Computed values

an isolated pair of neutral Sb atoms, lowest electronic state found, relative to the separate atoms; scalar-relativistic Hartree-Fock (remark: not checked against measurements); interaction energy (0.8 Å apart): 762.1 eV; interaction energy (0.9 Å apart): 489.0 eV; interaction energy (1 Å apart): 310.8 eV; interaction energy (1.1 Å apart): 199.1 eV; interaction energy (1.2 Å apart): 129.7 eV; interaction energy (1.3 Å apart): 85.98 eV
gas-phase dissociative ionization e⁻ + Ru(EtCp)(dmpd) → Ru(dmpd) + EtCp⁺ + 2 e⁻, dmpd: 2,4-dimethylpentadienyl; PBE0-D3(BJ)//ωB97X-D3(BJ) (remark: not checked against measurements; a ground state's spin is unsure); thermochemical threshold energy at 0 K: 13.08 eV
gas-phase dissociation Si(iBu)Cl3⁺ → SiCl3⁺ + iBu; ωB97M-V//ωB97X-D3(BJ) (remark: not checked against measurements); dissociation energy at 0 K: 1.80 eV
4H-silicon carbide, Li(C) defect, 4H polytype, quasi-cubic (k) C site, charge -1, Li relaxed off the site, like an interstitial beside a vacancy, no free-carrier scattering, averaged over directions; HSE06 (partly with r²SCAN force constants) + T-matrix and Boltzmann transport (remark: the same calculation in r2SCAN missed its lab check on dopants that give free carriers; the defect's scattering is probably a little low; from a small supercell, whose images affect the defect strongly); lattice thermal conductivity at 300 K (1e17 defects/cm³): 470 W/(m K); lattice thermal conductivity at 300 K (1e18 defects/cm³): 459 W/(m K); lattice thermal conductivity at 300 K (1e19 defects/cm³): 385 W/(m K); lattice thermal conductivity at 300 K (1e20 defects/cm³): 211 W/(m K)
alpha-Al2O3 (R-3c), interstitial N, charge 0, spin 1/2, about C1 symmetry, nucleus: Al with 6 O at 1.72 to 1.98 Å, 2.51 Å from the atom with the most spin; HSE06; quadrupole coupling eQVzz/h of ²⁷Al: -15.5 MHz; field-gradient asymmetry η: 0.27; net spin on the atom (in its Voronoi cell): 0.004 electrons; net s spin on the atom (in its PAW sphere): 0.001 electrons; net p spin on the atom (in its PAW sphere): 0.002 electrons; net d spin on the atom (in its PAW sphere): 0.003 electrons
bare, unpassivated (-111) surface of the monoclinic polymorph of ZrO2, surface O atom (bonded to 2 Zr, and to Hf of the adsorbate; level with the adsorbate-free surface's top heavy atom) beside the adsorbed product of the step Hf(NEtMe)4 → Hf(NEtMe)3* + NEtMe*, coverage 0.75 per nm²; PBEsol ΔSCF on r²SCAN+rVV10 geometries (remark: its lab check passed, but had no case like this; the product may have lower forms); core-level O 1s binding energy (from the vacuum level of the adsorbate-free surface, calibrated to one measured line): 535.02 eV; core-level O 1s binding-energy shift (relative to the substrate's own line): -0.32 eV
gas-phase DEA reaction Rh(O)H + e⁻ → RhH⁻ + O; r²SCAN-D4//ωB97X-D3(BJ) (remark: not checked against measurements); thermochemical threshold energy at 0 K: 3.25 eV
amorphous SiO2 with 4.1 OH per nm², carrying the product of O-H* + MoCp2H2 → O-MoH(C5H5)2* + H2, H2 adsorbed, 1.45 nm² cell; rev-vdW-DF2//r²SCAN+rVV10 (remark: not checked against measurements; one patch of a glass that a learned potential made; the precursor's own reaction is doubtful; the slab has a lower form); molecular adsorption energy (negative if bound): -0.14 eV
the aqueous conversion of [Co(C3H4N2)(H2O)5]²⁺ (octahedral, quartet, ligand bound by 1 ring N, protonated at ring N) to [Co(C3H4N2)(H2O)4]²⁺ (trigonal bipyramidal, quartet, ligand bound by 1 ring N, protonated at ring N), balanced by liquid water; ligand, in any protonation state: imidazole; r²SCAN-D4/SMD//B3LYP-D4 with no outer waters (remark: not checked against measurements); standard Gibbs energy change at 25 °C: 22.6 kJ/mol
amorphous InGaZnO4 of low density (5.53 g/cm³), O atom (bonded to 1 In and 2 Zn; 3.62 Å from the defect) at an O vacancy (charge +2; the missing O was bonded to 2 In, 1 Ga and 1 Zn; nearest metals Ga at 2.2 Å, In at 2.3 Å, In at 2.6 Å, Zn at 3.7 Å and Zn at 3.7 Å); LAK on r²SCAN geometries (remark: such values missed their lab check; a learned potential made the glass; includes a lasting rearrangement of the glass); quadrupole coupling C_Q of ¹⁷O: 6.00 MHz
ordered Sc0.125Al0.875N (#8), C(Al) defect, an ordered alloy, on the 2a site with 4 N neighbours at a mean 1.91 Å; r²SCAN with HSE06 band edges (remark: this method missed its lab check); highest stable charge: 1 e
SiH4 adsorbed on Si(110)-(1×1)-H with monolayer H termination of the top Si atoms, coverage 0.80 per nm², intact; RPBE-D3//r²SCAN+rVV10 (remark: not checked against measurements); adsorption energy (negative if bound): -0.15 eV
gas-phase reaction InH3 + H2S → InH2(SH) + H2; transition-state theory on CCSD(T)//PBE0-D3(BJ) (remark: not checked against measurements; the barrier from the reactants' complex may be much higher); log10 of the rate per molecule in s⁻¹ under 100 Pa of the co-reactant (200 °C): -0.7; log10 of the rate per molecule in s⁻¹ under 100 Pa of the co-reactant (300 °C): 0.1; log10 of the rate per molecule in s⁻¹ under 100 Pa of the co-reactant (400 °C): 0.7
ruthenium aluminide (#221), Cl(i) defect, most stable site, Cl next to 2 Al and 4 Ru; r2SCAN; shortest Cl-Al distance: 2.11 Å; shortest Cl-Ru distance: 2.23 Å; distance of Cl from the nearest ideal Al site: 1.49 Å
B3-type AlN with Y at 16.7% cation-site occupancy, stress-free, one quasi-random Al40Y8N48 cell; PBEsol (remark: not checked against measurements); energy relative to the wurtzite phase: -6.8 meV per formula unit
bare NiSi(010), in the setting Pnma, whose b is the shortest axis, F atom (in C4F5; bonded to C; F-C 1.42 Å; one of 4 alike) of reacted hexafluorobutadiene (split into C4F5 (on Ni and Si) and F (on Si)), coverage 0.89 per nm²; PBEsol ΔSCF on r²SCAN+rVV10 geometries (remark: not checked against measurements; the thin slab distorts; the surface is metastable, as it has a lower form; other products may be lower); core-level F 1s binding-energy shift (relative to F bonded to C in gaseous C4F6, 1.31 Å from its heavy neighbour, after adding the adsorbate-free surface's work function): -4.23 eV
interstitial H in non-crystalline In-Ga oxide of metal ratio In:Ga = 3:1, mean over sites, Fermi level at the conduction band minimum, against ½H2; HISS (remark: a learned potential made the glass; not checked against measurements; some of its traps are shallow in r2SCAN, and may ionise in a larger cell); formation energy (charge -1): 0.66 eV; formation energy (charge -1, counting only the hydride at -1): 1.15 eV
dissociative ionization of gaseous InCl2(OH) by electron impact to give InCl2 + OH⁺ + 2 e⁻; r²SCAN-D4//ωB97X-D3(BJ) (remark: not checked against measurements); thermochemical threshold energy at 0 K: 16.32 eV
AsGaIn≡As• centre near the interface of Al2O3 on As-terminated In0.5Ga0.5As(001), 1.3 Å into the In0.5Ga0.5As from interface 1, the upper As-terminated (001) face of In0.5Ga0.5As against Al2O3, total charge 0, reaction: As-H + HF → As-F + H2; r²SCAN + transition-state theory with a kT/h prefactor (remark: one path at one site in one model; an end point may not be fully relaxed; more than one step, with one saddle converged; not checked against measurements); log10 of the zero-point-corrected reverse rate per second (at 125 °C): -0.7; log10 of the zero-point-corrected reverse rate per second (at 400 °C): 5.1
(111) generalized stacking fault at the midpoint of the 1/6[11-2] shear in an fcc Al0.917Mg0.083 random solid solution, without segregation; RPBE on r²SCAN geometries (remark: not checked against measurements); generalized stacking fault energy: 136 mJ/m²
polar orthorhombic (Pca21) HfO2 with Al on 6.25% of the cation sites and compensating vacancies on 1.56% of the O sites, (001) film at -2% biaxial strain, one quasi-random Hf30Al2O63 cell, lowest unconstrained path found for polarization reversal in 32 formula units; HSE06 on r²SCAN+rVV10 geometries; calculated band gap (at the transition state): 5.49 eV
unsupported 4-cation-layer (100) slab cleaved from ferroelectric o-HfO2 (Pca21), polar axis c, with 2 H2O taken up on each face per 25 Å² cell; r²SCAN+rVV10 (remark: not checked against measurements); mean bond length of O bound to 3 cations (at the surface): 2.12 Å; mean Bader charge of O bound to 3 cations (at the surface): -1.32 e; mean bond length of OH bound to 1 cation (at the surface): 2.13 Å; mean Bader charge of OH bound to 1 cation (at the surface): -0.71 e; mean bond length of OH bound to 2 cations (at the surface): 2.14 Å; mean Bader charge of OH bound to 2 cations (at the surface): -0.67 e
twin boundary on the (31-41) plane of hcp Zr; PBEsol + Landauer transport (remark: the same calculation in r2SCAN missed its lab check; a lower structure may exist; may depend on the cell's size); specific resistance: 2.88 fΩ m²; mean electron reflection probability: 59.8 %; Landauer conductance per area: 0.2073 ×10¹⁵ S/m²
gaseous WOF; PBE0-D3(BJ); energy of the broken-symmetry doublet relative to the quartet: 52.1 kJ/mol
Ni2Si (Pnma), (101) surface, outer planes as cut: Si/Ni/Ni/Ni at depths of 0.0/0.3/0.6/0.7 Å, axes: 5.0 × 3.7 × 7.0 Å; optB88-vdW//rev-vdW-DF2 (remark: not checked against measurements); surface energy: 1.88 J/m2
single Ru adatom on bare C54-TiSi2(001), including any reaction with the surface; PBEsol (remark: the same calculation in r2SCAN+rVV10 missed its lab check; may include a change of the surface itself; it reacts with the surface, and a lower structure may well be missing; the thin slab distorts; the surface is metastable, as it has a lower form); binding energy against the free atom (positive if bound): 8.24 eV
molybdenum (#229), freestanding 0.6-nm-diameter nanowire oriented along the [111] direction, 5 atoms per repeat, 300 K, current along the wire; PBEsol on rescaled r²SCAN geometries (remark: not checked against measurements); ballistic conductance: 5.99 G₀; ballistic conductance per cross-sectional area: 1.64 ×10¹⁵ S/m²; ratio to the bulk's ballistic conductance per area: 1.27; ratio to the bulk's conductivity (at the same constant relaxation time): 0.904
the gas-phase ligand exchange HfI4 + SiH3N(CH3)2 → Hf(N(CH3)2)I3 + SiH3I; r²SCAN-D4//ωB97X-D3(BJ) (remark: not checked against measurements); activation enthalpy at 298 K (from separated reactants, singlet path): 42.2 kJ/mol
molybdenum disilicide (#139), vacancy-mediated migration of Ti, on Mo's site, paired with a vacancy of Mo; r2SCAN (remark: not checked against measurements; a structure wasn't relaxed in its final electronic state; an upper bound; activation energies built on it missed their lab check); migration barrier (within the (001) plane): 6.20 eV; upper bound on the migration barrier (in all three dimensions): 8.80 eV; top of the highest hop in which the guest moves (above the lowest guest-vacancy pair): 4.54 eV
MoP (P-6m2), free-standing 1.43 nm thick (0001) film, 9 atomic layers, both faces Mo-terminated, 300 K, current along [11-20], by projection on atomic spheres; r2SCAN; share of the ballistic conductance (layer 1 from the top, Mo): 19.5 %; share of the ballistic conductance (layer 2 from the top, P): 0.8 %; share of the ballistic conductance (layer 3 from the top, Mo): 20.0 %; share of the ballistic conductance (layer 4 from the top, P): 1.1 %; share of the ballistic conductance (layer 5 from the top, Mo): 17.1 %
unsupported 6-cation-layer (001) slab cleaved from ferroelectric o-Hf0.5Zr0.5O2 (Pca21), polar axis c, Hf and Zr in alternate planes, with 2 H2O taken up on each face and 1 × (H⁺ taken off on the positive face and H⁺ added on the negative face) per 26 Å² cell; HSE06 on r²SCAN+rVV10 geometries (remark: not checked against measurements; sensitive to the arrangement of H; the k-mesh can miss a band edge); ionisation energy (polarization's positive face): 6.74 eV; ionisation energy (polarization's negative face): 6.08 eV; electron affinity (polarization's positive face): 1.34 eV; electron affinity (polarization's negative face): 0.68 eV; calculated band gap (counting any surface states): 5.40 eV
SrHfO3 (perovskite, 8 f.u.) with 1 Mg-for-Hf and 2 Ta-for-Hf substitutions, lowest arrangement found, stress-free, space group P-1, pseudocubic axes a ≤ b ≤ c, single domain at 0 K and fixed strain; LDA (remark: the same calculation in r2SCAN+rVV10 missed its lab check); mean static permittivity: 31.1; static permittivity along a: 31.7; static permittivity along b: 32.0; static permittivity along c: 29.5